When monoclinic Li4GeCO6 (No. 5) (P = 12 GPa) is calculated with mBJ, the effective mass of electrons is 2.03 m_0.